First-principles data

crystal & symmetry & system & theory & result \\
\hline
Mg6Ga5N & R-3c, no. 167 & - & HSE06 & electronic density of states near the Fermi level (within about 0.4 eV) 0.240 states/eV per atom \\
Y4Ag2InGa(11-20) slab & R-3m, no. 166 & 7.7 Å thick & PBEsol & work function Φ 3.75 eV \\
Ti3CN2 & P4/nmm, no. 129 & - & MACE-MPA-0 (machine-learned potential) & atomic volume 9.8 Å³ per atom \\
RbLiSnCl6(11-20) slab & P312, no. 149 & 6.5 Å thick & HSE06 & surface energy γ 0.07 J m⁻² \\
V6IrNi & Pm-3, no. 200 & Co_{Ir}, 1 of 4 replaced & r2SCAN+rVV10 & substitutional energy 1.53 eV \\
Zr5Pb3O & P63/mcm & neutral Pb-on-Zr antisite (17-fold site), 36-atom cell, from the pure elements & r2SCAN & defect formation enthalpy ΔHf 2.24 eV \\
W3MoS2Te6 & Pmm2, no. 25 & neutral S_{W} (site 2 of 3), supercell of 48 atoms & r2SCAN+rVV10 & average outward displacement of the defect's nearest neighbors 0.138 Å; maximum atomic displacement in the host lattice 0.204 Å \\
Hf2ZrSnSe8 & P2/m, no. 10 & As_{Se} (site 3 of 4), 1 of 16 replaced & rev-vdW-DF2 & substitutional energy 1.46 eV \\